First-principles data

With GGA-PBEsol, we obtain for FeNa2GeS4 in C2, monoclinic (spins parallel) a magnetic moment of 0.50 μ_B/atom.

Calculations on GaNaP in C2/m, monoclinic with GGA-PBEsol yield a calculated band-gap energy of 0.43 eV.

Calculations on TiZr3Se8 in Cmmm, orthorhombic with BEEF-vdW yield a heat of formation of -1.12 eV/atom.

With HSE, we obtain for Rh4Hf4Sb3As in P-43m, cubic a volume per atom of 19.7 Å3/atom.

Calculations on Cr2SnC in R3m with MACE-MPA-0 (machine-learned potential) yield a Hill shear modulus of 22.46 GPa, a Hill-averaged Young's modulus of 62.98 GPa, an elastic stiffness c11 of 165.8 GPa, an elastic stiffness c12 of 101.9 GPa, an elastic stiffness c13 of 62.29 GPa and an elastic stiffness c33 of 179.7 GPa.

With SevenNet-l3i5 (machine-learned potential), we obtain for TlCuO2 in P63/mmc (+1.5% biaxial strain in the (0001) plane) a volume per atom of 16.3 Å3/atom.

With PET-MAD-S 1.6 (machine-learned potential), we obtain for ZnTl2F4 in I4/mmm, tetragonal (+1% biaxial strain in the (001) plane) an E_strain of 0.796 meV atom⁻¹ and a ⟨σ_∥⟩ (tension positive) of 0.748 GPa.

Calculations on CaBiSe2Br in C2/m (+1.5% biaxial strain in the (001) plane, other dimensions held) with GGA-PBEsol yield an electron effective mass of 0.26 m₀.

With r²SCAN, we obtain for GaFe2AgTe4 in C2, monoclinic a density of electronic states g(E) within roughly 0.4 eV on either side of the Fermi level of 0.436 states/eV per atom, a spin polarization around the Fermi energy of -45.82 % and a maximum local spin moment of 3.273 Bohr magnetons.

Calculations on Al5PAs4 in Imm2, orthorhombic with GGA-PBEsol yield a Hill shear modulus of 40.65 GPa, a Hill-averaged Young's modulus of 103.3 GPa, a Poisson's ratio (Voigt–Reuss–Hill average) of 0.271, an empirically predicted hardness H_V of 6.138 GPa and a longitudinal acoustic velocity (polycrystalline average) of 6.120 km s⁻¹.

With MACE-MPA-0 (machine-learned potential), we obtain for NaCl-type neptunium nitride a Hill shear modulus of 80.38 GPa, a Hill-averaged Young's modulus of 209.5 GPa, an elastic stiffness c11 of 301.4 GPa, an elastic stiffness c12 of 115.1 GPa, an elastic stiffness c44 of 72.82 GPa and a Poisson's ratio (Voigt–Reuss–Hill average) of 0.303.

With B1WC, we obtain for Ag2SbInSe4 in Ama2, orthorhombic a calculated smallest valence-to-conduction band gap at the same k-point of 1.026 eV.

With r²SCAN, we obtain for Al2BiLaO6 in P-3m1, trigonal (on the lattice of LaYAl2O6) an avg. NN distance r_NN of 1.932 Å and a mean distance between the bismuth site and the 6 closest atoms of 2.330 Å.

With r²SCAN, we obtain for Ag3Zn6Ga2BO12 in I222 (+2.25% biaxial strain in the (010) plane, other dimensions held) an E_strain of 11.49 meV atom⁻¹ and a ⟨σ_∥⟩ (tension positive) of 6.724 GPa.

Calculations on MnK2FCl4 in P4/mmm, tetragonal with OFR2 yield a magnetic moment of 0.50 μ_B/atom.

Calculations on Ni6Pd2Fe in C2/m, monoclinic with EAM (force field) yield a volume per atom of 12.0 Å3/atom.

Calculations on V11Ni in Immm with r2SCAN+rVV10 (remark: doubtful: the average over energy may be far from the value at the Fermi level itself, and can even change the other way) yield a density of electronic states g(E) within roughly 0.4 eV on either side of the Fermi level of 1.179 states/eV per atom.

With r²SCAN, we obtain for Ta7SrO9 in P4/mmm, tetragonal a density of electronic states g(E) within roughly 0.4 eV on either side of the Fermi level of 0.193 states/eV per atom, a Hill shear modulus of 142.3 GPa, a Hill-averaged Young's modulus of 355.5 GPa, an elastic stiffness c11 of 541.6 GPa, an elastic stiffness c12 of 105.2 GPa and an elastic stiffness c13 of 110.7 GPa.

With r²SCAN, we obtain for Sn2Au3Ni3 in Pm, monoclinic (+1.6% biaxial strain in the (001) plane) a volume per atom of 15.8 Å3/atom.

With GGA-PBEsol, we obtain for HgCd3S4 in Amm2, orthorhombic a directionally averaged hole effective mass (harmonic mean) of 0.177 m₀.

With r2SCAN+D3(BJ), we obtain for carbon dioxide-III in Cmce, orthorhombic (+2.4% uniaxial strain along [100], other dimensions held) a directionally averaged hole effective mass (harmonic mean) of 2.835 m₀, an E_strain of -0.176 meV atom⁻¹ and a uniaxial stress σ (positive in tension) of 0.411 GPa.

With GGA-PBEsol, we obtain for CaCuZn2Se4 in I-42m (+2.4% uniaxial strain along [110], other dimensions held) (remark: doubtful: the average over energy may be far from the value at the Fermi level itself, and can even change the other way) a density of electronic states g(E) within roughly 0.2 eV on either side of the Fermi level of 0.951 states/eV per atom.

Calculations on GaCo4Pt4 in I4/mmm, tetragonal with r²SCAN yield a density of electronic states g(E) within roughly 0.2 eV on either side of the Fermi level of 0.605 states/eV per atom, a spin polarization around the Fermi energy of -55.12 %, a maximum local spin moment of 2.068 Bohr magnetons and an atomic orbital magnetic moment (most magnetic element) of 0.079 Bohr magnetons.

Calculations on In3Pt2Co in P-3m1, trigonal with GGA-PBEsol yield a volume per atom of 16.8 Å3/atom.

Calculations on Mn3FePd2 in P4/mmm with GGA-PBEsol yield a calculated band-gap energy of 0.00 eV.

With GGA-PBEsol, we obtain for Cu2Ni3Ag in P-3m1, trigonal a density of electronic states g(E) within roughly 0.4 eV on either side of the Fermi level of 1.259 states/eV per atom, a spin polarization around the Fermi energy of -22.93 %, a Hill shear modulus of 68.94 GPa, a Hill-averaged Young's modulus of 184.0 GPa, an elastic stiffness c11 of 302.0 GPa and an elastic stiffness c12 of 133.2 GPa.

Calculations on BaFePdP2 in F222 with optB88-vdW yield a density of electronic states g(E) within roughly 0.4 eV on either side of the Fermi level of 0.615 states/eV per atom and a maximum local spin moment of 1.679 Bohr magnetons.

Calculations on RhCaAs in P213, cubic (at 4 GPa) with DFT-LDA yield a volume per atom of 19.8 Å3/atom.

Calculations on Mn2TaS6 in C2/m, monoclinic (spins ferromagnetic) with r2SCAN+D3(BJ) yield an a-axis lattice constant of 12.99 Å, a cell length b of 3.347 Å, a c-axis lattice parameter of 8.058 Å, a mass density of 4.826 g/cc, an avg. NN distance r_NN of 2.344 Å and a β angle of the conventional unit cell of 108.3 degrees.

With MACE-MPA-0 (machine-learned potential), we obtain for CrMn3S6 in R-3 a bulk modulus B_0 of 27 GPa.

With GGA-PBEsol, we obtain for InBiBa2S5 in Cmc21, orthorhombic a calculated band-gap energy of 1.34 eV. Measurements on it find a band gap of 1.55 eV.

With GGA-PBEsol, we obtain for Cu2MnF6 in C2/m a mean distance between the copper site and the 6 closest atoms of 2.089 Å.